Simulation summary

Formula & System & Method & Remark & Zr contribution to the conduction band minimum [%] & CBM spin splitting (minority − majority) [eV] \\
\hline
GaN:Zr (P63mc, [Zr] = 2.7×10²¹ cm⁻³, 6.25% of Ga sites) & non-SOC calculation, ordered array of neutral impurities, host at its undoped r2SCAN lattice constants & r2SCAN meta-GGA & not checked against measurements; dopant states pin the Fermi level, so the carrier count is an estimate & 0.9 & 0.012 \\